DFT results

With PBEsol, we obtain for a (100)-cut slab of AgAlO2 (silver aluminate) (thickness of about 11 Å, with substitution of the outermost Ag by Na) an EA of 4.08 eV.
With PET-OMAD-S (machine-learned potential), we obtain for N substituting for C (next to 3 Si and 1 W) in WSi5C6 [P2] (1 in 12) an energy of substitution of -0.87 eV.
Calculations on In8Ga [I4/mmm] with MS-PBEl (remark: doubtful) yield a density of states N(E) averaged over approximately E_F ± 0.4 eV of 0.392 states/eV per atom.
With MEAM (force field), we obtain for Mn3Fe4 [I4/mmm, tetragonal] an elastic constant C44 of 100.1 GPa, a Hill-averaged Poisson ratio of 0.302, a polycrystalline longitudinal sound velocity of 5.620 km/s, a polycrystalline shear wave velocity of 2.994 km/s and a θ_D^el of 435.1 K.
With BEEF-vdW, we obtain for a (100) slab of CeS2 (cerium disulfide) [P4/nmm, tetragonal] (8.0 Å thick layer) (remark: doubtful: it includes the strain energy of another functional's geometry) a surface energy of 0.33 J/m2.
With r2SCAN+D3(BJ)-ATM, we obtain for V_Ag^0 in Sc2PdAg [P4/mmm, tetragonal] (32-atom supercell) a density of states N(E) averaged over approximately E_F ± 0.4 eV of 0.766 states/eV per atom.
Calculations on V_Ag^0 in SrAg2GaGe [I4mm, tetragonal] (25-atom supercell, elemental reference states) with PET-MAD-S 1.6 (machine-learned potential) yield a formation energy E_f of 1.00 eV.
With MS-B86bl, we obtain for the (110) surface of RuPt4Pd [P4/mmm] (5.8 Å film) a work function Φ of 5.30 eV.